Q: What does DFT-r2SCAN give for tetragonal ZnBeGe<sub>2</sub>N<sub>4</sub> [I-4, No. 82]?
A: The field gradient Vzz (Zn) is -0.13 ×10²¹ V/m², the field gradient's asymmetry (Zn) is 0.00, the quadrupole coupling size (Zn) is 0.383 MHz, the highest NQR line (Zn) is 0.115 MHz, the field gradient Vzz (Be) is 0.11 ×10²¹ V/m² and the field gradient's asymmetry (Be) is 0.00.

Task: estimate the DFT-r2SCAN result for orthorhombic SrPt<sub>5</sub>Sb<sub>2</sub> [Immm, No. 71].
Answer: field gradient Vzz (Sr) 5.58 ×10²¹ V/m², field gradient's asymmetry (Sr) 0.09, quadrupole coupling size (Sr) 41.1 MHz, highest NQR line (Sr) 6.85 MHz, field gradient Vzz (Sb) 18.0 ×10²¹ V/m² and field gradient's asymmetry (Sb) 0.12

Q: What does DFT-r2SCAN give for orthorhombic Ba<sub>3</sub>Pt<sub>2</sub>Zn [Pnma, No. 62]?
A: The field gradient Vzz (Zn) is 6.63 ×10²¹ V/m², the field gradient's asymmetry (Zn) is 0.35, the quadrupole coupling size (Zn) is 19.5 MHz and the highest NQR line (Zn) is 5.73 MHz.

Task: estimate the DFT-r2SCAN result for hexagonal BaPb<sub>3</sub>O<sub>4</sub> [P-62c, No. 190].
Answer: field gradient Vzz (Ba) -5.19 ×10²¹ V/m², field gradient's asymmetry (Ba) 0.00, quadrupole coupling size (Ba) 29.6 MHz, highest NQR line (Ba) 14.8 MHz, field gradient Vzz (Pb) -45.4 ×10²¹ V/m² and field gradient's asymmetry (Pb) 0.43

Q: What does DFT-r2SCAN give for aluminate sodalite Sr<sub>4</sub>Al<sub>6</sub>O<sub>12</sub>S?
A: The field gradient Vzz (Sr) is 0.34 ×10²¹ V/m², the field gradient's asymmetry (Sr) is 0.00, the quadrupole coupling size (Sr) is 2.47 MHz, the highest NQR line (Sr) is 0.412 MHz, the field gradient Vzz (Al) is 1.08 ×10²¹ V/m² and the field gradient's asymmetry (Al) is 0.00.

Task: estimate the r2SCAN+rVV10 result for trigonal FrCaBiCl<sub>6</sub> [P312, No. 149].
Answer: field gradient Vzz (Fr) -7.44 ×10²¹ V/m², field gradient's asymmetry (Fr) 0.00, field gradient Vzz (Ca) 0.103 ×10²¹ V/m², field gradient's asymmetry (Ca) 0.00, quadrupole coupling size (Ca) 0.102 MHz and highest NQR line (Ca) 0.022 MHz

Task: estimate the r2SCAN+U result for monoclinic potassium tetrafluoromanganate(III) [P2<sub>1</sub>/c, No. 14].
Answer: field gradient Vzz (K) 1.55 ×10²¹ V/m², field gradient's asymmetry (K) 0.65, quadrupole coupling size (K) 2.27 MHz and highest NQR line (K) 1.21 MHz

Q: What does r2SCAN+rVV10 give for C10H10BiN11 [Cmc21]?
A: The field gradient Vzz (Bi) is -15.2 ×10²¹ V/m², the field gradient's asymmetry (Bi) is 0.29, the quadrupole coupling size (Bi) is 155 MHz and the highest NQR line (Bi) is 25.7 MHz.

Q: What does DFT-r2SCAN give for tetragonal La<sub>2</sub>Ni<sub>4</sub>IrSb<sub>3</sub> [P-4m2, No. 115]?
A: The field gradient Vzz (La) is 1.71 ×10²¹ V/m², the field gradient's asymmetry (La) is 0.51, the quadrupole coupling size (La) is 8.49 MHz and the highest NQR line (La) is 1.77 MHz.

Task: estimate the DFT-r2SCAN result for tetragonal ZrAg<sub>2</sub>Zn [P4mm, No. 99].
Answer: field gradient Vzz (Zr) 3.66 ×10²¹ V/m², field gradient's asymmetry (Zr) 0.00, quadrupole coupling size (Zr) 15.6 MHz, highest NQR line (Zr) 4.67 MHz, field gradient Vzz (Zn) -0.25 ×10²¹ V/m² and field gradient's asymmetry (Zn) 0.00

Task: estimate the DFT-r2SCAN result for CsPaH2F8 [P-3].
Answer: field gradient Vzz (H) 3.89 ×10²¹ V/m², field gradient's asymmetry (H) 0.00, quadrupole coupling size (H) 0.269 MHz and highest NQR line (H) 0.202 MHz

Q: What does r2SCAN+U give for hexagonal PuO(CO<sub>3</sub>) [P6<sub>3</sub>/mmc, No. 194]?
A: The field gradient Vzz (C) is 2.94 ×10²¹ V/m² and the field gradient's asymmetry (C) is 0.03.

Task: estimate the DFT-r2SCAN result for rhombohedral Sc<sub>4</sub>RuPd<sub>2</sub>In [R-3m, No. 166].
Answer: field gradient Vzz (Ru) 4.21 ×10²¹ V/m², field gradient's asymmetry (Ru) 0.00, quadrupole coupling size (Ru) 46.9 MHz, highest NQR line (Ru) 14.1 MHz, field gradient Vzz (Pd) -1.31 ×10²¹ V/m² and field gradient's asymmetry (Pd) 0.00

Task: estimate the r2SCAN+rVV10 result for monoclinic TiSn<sub>6</sub>F<sub>16</sub> [C2/c, No. 15].
Answer: field gradient Vzz (Ti) 0.81 ×10²¹ V/m², field gradient's asymmetry (Ti) 0.12, quadrupole coupling size (Ti) 4.85 MHz and highest NQR line (Ti) 1.04 MHz

Task: estimate the r2SCAN+U result for CrZrSnO6 [P42nm].
Answer: field gradient Vzz (Cr) -9.09 ×10²¹ V/m², field gradient's asymmetry (Cr) 0.39, quadrupole coupling size (Cr) 33.0 MHz, highest NQR line (Cr) 16.9 MHz, field gradient Vzz (Zr) 8.19 ×10²¹ V/m² and field gradient's asymmetry (Zr) 0.17

Q: What does DFT-r2SCAN give for monoclinic Ba<sub>2</sub>Pd<sub>2</sub>In [C2/c, No. 15]?
A: The field gradient Vzz (Ba) is -10.3 ×10²¹ V/m², the field gradient's asymmetry (Ba) is 0.88, the quadrupole coupling size (Ba) is 58.6 MHz, the highest NQR line (Ba) is 32.9 MHz, the field gradient Vzz (Pd) is 11.0 ×10²¹ V/m² and the field gradient's asymmetry (Pd) is 0.44.

Q: What does DFT-r2SCAN give for monoclinic Ba<sub>3</sub>Ag<sub>4</sub>Ge<sub>2</sub> [C2/m, No. 12]?
A: The field gradient Vzz (Ge) is -7.56 ×10²¹ V/m², the field gradient's asymmetry (Ge) is 0.47, the quadrupole coupling size (Ge) is 35.8 MHz and the highest NQR line (Ge) is 5.86 MHz.

Task: estimate the DFT-r2SCAN result for tetragonal SrMnRuP<sub>2</sub> [I-4m2, No. 119].
Answer: field gradient Vzz (P) -1.98 ×10²¹ V/m² and field gradient's asymmetry (P) 0.02

Task: estimate the r2SCAN+rVV10 result for orthorhombic Rb<sub>6</sub>O<sub>2</sub>BrCl [Cmmm, No. 65].
Answer: field gradient Vzz (O) -0.58 ×10²¹ V/m², field gradient's asymmetry (O) 0.69, quadrupole coupling size (O) 0.360 MHz, highest NQR line (O) 0.100 MHz, field gradient Vzz (Br) 1.63 ×10²¹ V/m² and field gradient's asymmetry (Br) 0.57

Task: estimate the DFT-r2SCAN result for orthorhombic IrPS [Pca2<sub>1</sub>, No. 29].
Answer: field gradient Vzz (P) 10.6 ×10²¹ V/m², field gradient's asymmetry (P) 0.02, field gradient Vzz (S) 6.75 ×10²¹ V/m², field gradient's asymmetry (S) 0.06, quadrupole coupling size (S) 11.3 MHz and highest NQR line (S) 5.66 MHz

Q: What does DFT-r2SCAN give for tetragonal BaRhCuSb<sub>2</sub> [P4/nmm, No. 129]?
A: The field gradient Vzz (Ba) is 3.95 ×10²¹ V/m², the field gradient's asymmetry (Ba) is 0.00, the quadrupole coupling size (Ba) is 22.5 MHz, the highest NQR line (Ba) is 11.3 MHz, the field gradient Vzz (Rh) is -5.52 ×10²¹ V/m² and the field gradient's asymmetry (Rh) is 0.00.

Q: What does r2SCAN+rVV10 give for AcSbS3 [P21/m]?
A: The field gradient Vzz (Ac) is -15.0 ×10²¹ V/m², the field gradient's asymmetry (Ac) is 0.42, the field gradient Vzz (Sb) is -27.4 ×10²¹ V/m², the field gradient's asymmetry (Sb) is 0.07, the quadrupole coupling size (Sb) is 359 MHz and the highest NQR line (Sb) is 108 MHz.

Q: What does DFT-r2SCAN give for orthorhombic Gd<sub>2</sub>SiO<sub>4</sub>Te [Pbcm, No. 57]?
A: The field gradient Vzz (Si) is 2.34 ×10²¹ V/m², the field gradient's asymmetry (Si) is 0.15, the field gradient Vzz (Te) is 6.59 ×10²¹ V/m² and the field gradient's asymmetry (Te) is 0.20.

Q: What does r2SCAN+U give for monoclinic SrCu<sub>2</sub>F<sub>6</sub> [C2/m, No. 12]?
A: The field gradient Vzz (Sr) is -3.82 ×10²¹ V/m², the field gradient's asymmetry (Sr) is 0.76, the quadrupole coupling size (Sr) is 28.1 MHz, the highest NQR line (Sr) is 4.47 MHz, the field gradient Vzz (Cu) is -24.6 ×10²¹ V/m² and the field gradient's asymmetry (Cu) is 0.01.

Task: estimate the DFT-r2SCAN result for trigonal LaRhSbO<sub>6</sub> [P312, No. 149].
Answer: field gradient Vzz (Sb) 7.32 ×10²¹ V/m², field gradient's asymmetry (Sb) 0.16, quadrupole coupling size (Sb) 96.0 MHz, highest NQR line (Sb) 28.7 MHz, field gradient Vzz (O) -9.69 ×10²¹ V/m² and field gradient's asymmetry (O) 0.57

Q: What does DFT-r2SCAN give for orthorhombic calcium magnesium orthosilicate [Pnma, No. 62]?
A: The field gradient Vzz (Ca) is -3.67 ×10²¹ V/m², the field gradient's asymmetry (Ca) is 0.99, the quadrupole coupling size (Ca) is 3.62 MHz, the highest NQR line (Ca) is 0.694 MHz, the field gradient Vzz (Mg) is 2.89 ×10²¹ V/m² and the field gradient's asymmetry (Mg) is 0.98.

Q: What does DFT-r2SCAN give for hexagonal MgCu<sub>2</sub>Zn<sub>9</sub> [P6/mmm, No. 191]?
A: The field gradient Vzz (Mg) is -0.39 ×10²¹ V/m², the field gradient's asymmetry (Mg) is 0.00, the quadrupole coupling size (Mg) is 1.90 MHz, the highest NQR line (Mg) is 0.569 MHz, the field gradient Vzz (Cu) is 1.58 ×10²¹ V/m² and the field gradient's asymmetry (Cu) is 0.00.

Task: estimate the DFT-r2SCAN result for tetragonal NbRh<sub>5</sub>Zn<sub>4</sub> [P4/mmm, No. 123].
Answer: field gradient Vzz (Nb) 5.11 ×10²¹ V/m², field gradient's asymmetry (Nb) 0.00, quadrupole coupling size (Nb) 39.5 MHz and highest NQR line (Nb) 6.59 MHz

Q: What does DFT-r2SCAN give for tetragonal Pt<sub>2</sub>RhGe [P4/mmm, No. 123]?
A: The field gradient Vzz (Rh) is -6.73 ×10²¹ V/m², the field gradient's asymmetry (Rh) is 0.00, the field gradient Vzz (Ge) is 2.97 ×10²¹ V/m², the field gradient's asymmetry (Ge) is 0.00, the quadrupole coupling size (Ge) is 14.1 MHz and the highest NQR line (Ge) is 2.35 MHz.

Task: estimate the DFT-r2SCAN result for RbCoPu2S4 [Cmcm].
Answer: field gradient Vzz (Rb) -1.88 ×10²¹ V/m², field gradient's asymmetry (Rb) 0.37, quadrupole coupling size (Rb) 6.08 MHz, highest NQR line (Rb) 3.11 MHz, field gradient Vzz (Co) -1.35 ×10²¹ V/m² and field gradient's asymmetry (Co) 0.58

Task: estimate the DFT-r2SCAN result for tetragonal CaMgRh<sub>2</sub>Ge<sub>2</sub> [P4mm, No. 99].
Answer: field gradient Vzz (Ca) -2.57 ×10²¹ V/m², field gradient's asymmetry (Ca) 0.00, quadrupole coupling size (Ca) 2.54 MHz, highest NQR line (Ca) 0.544 MHz, field gradient Vzz (Mg) -0.55 ×10²¹ V/m² and field gradient's asymmetry (Mg) 0.00

Q: What does DFT-r2SCAN give for KMgH2F [P4/mmm]?
A: The field gradient Vzz (K) is 0.197 ×10²¹ V/m², the field gradient's asymmetry (K) is 0.00, the quadrupole coupling size (K) is 0.288 MHz, the highest NQR line (K) is 0.144 MHz, the field gradient Vzz (Mg) is 0.063 ×10²¹ V/m² and the field gradient's asymmetry (Mg) is 0.00.